First-principles data

According to HSE, MgCd2S3 [Cmc21] has a calculated band gap of 2.93 eV.
According to r²SCAN, the (201) surface of La3AuO [Pnma] has a surface energy of 0.90 J/m².
At the HSE level, CuNi7Ta16O48 [P-1] (remark: the magnetic order is undecided) shows a net magnetic moment of 0.01 μB per atom.
At the the study of a defect (r2SCAN, against HSE06's band edges, with one trapped carrier's self-interaction removed) level, substitutional silver on the magnesium site (Ag_Mg) in MgBeSe2 [I-42d] shows a defect's formation energy in mid-gap, under the growth that favours it of -0.10 eV.
At the r²SCAN level, the (100) surface plane of Er3Zn7Ga4 [C2/m] shows a surface energy of 1.34 J/m².
According to r²SCAN, the (001) surface plane of Hf3Rh4Si4 [Immm] has a surface energy of 2.16 J/m².
According to r2SCAN, from the Fermi surface, MnIr3 [P63/mmc] has a mean plasma frequency of 3.11 eV.
At the the study of a defect (r2SCAN, against HSE06's band edges) level, Co on In's site in AgInS2 [Pna21] shows a defect's formation energy in mid-gap, under the growth that favours it of 0.87 eV.